* phase III Na2SO4, neutral Na vacancy (4-fold site), supercell size: 28 atoms, reference: pure elements: DFT-PBEsol E_form 4.7 eV
* ZrRe2 (P63/mmc), neutral N interstitial, 36-atom cell, Re-rich: DFT-PBEsol E_form 0.1 eV
* tetragonal K3TaNb2O9 (P4mm, tetragonal), neutral Nb vacancy (site 1 of 2), supercell size: 30 atoms, reference: pure elements: AM05 (remark: doubtful: it includes the strain energy of another functional's geometry) E_form 16.8 eV
* Li3Pb (Fm-3m), neutral Li vacancy (next to 8 Li), 32-atom cell, Pb-rich: PBE+D3(BJ) (remark: doubtful: it includes the strain energy of another functional's geometry) E_form 0.8 eV